Simulation summary

otherwise H-terminated Si(110), band of the Si-H stretch of SiH bonded to three Si (3 modes per cell) at the reacting site after the step BH3(g) → BH2* + H* (at two bonded surface atoms (bare Si and bare Si)), 1.3 nm² surface cell; r2SCAN+rVV10 (remark: the product may have lower forms); min. harmonic freq. in the band 2147 cm⁻¹; highest harmonic normal-mode frequency within the band 2180 cm⁻¹; harmonic frequency ω seen with the IR field perpendicular to the surface plane 2163 cm⁻¹; band position (harmonic, electric vector parallel to the surface) 2154 cm⁻¹
hydroxylated (101) face of α-cristobalite SiO₂ with 4.9 OH nm⁻² present as single silanols, band of the bend of OH bonded to Si (mixed with the Si-O stretch of OH bonded to Si; 6 modes per cell) at the reacting site after the step O-H* + MoOCl4 → O-MoOCl3* + HCl, 1.6 nm² surface cell; r2SCAN+rVV10 (remark: such values missed their lab check in r2SCAN+rVV10; the product may have lower forms); min. harmonic freq. in the band 863 cm⁻¹; highest harmonic normal-mode frequency within the band 942 cm⁻¹; harmonic frequency ω seen with the IR field perpendicular to the surface plane 903 cm⁻¹; band position (harmonic, electric vector parallel to the surface) 889 cm⁻¹
β-Si₃N₄(0001) functionalized with NH₂ at 6.0/nm² and NH at 6.0/nm², band of the umbrella of CH3 bonded to O (3 modes per cell) at the reacting site after the step N-H* + Hf(OMe)4 → N-Hf(OMe)3* + MeOH, 1.5 nm² surface cell; r2SCAN+rVV10 (remark: such values missed their lab check in r2SCAN+rVV10; the product may have lower forms); min. harmonic freq. in the band 1457 cm⁻¹; highest harmonic normal-mode frequency within the band 1467 cm⁻¹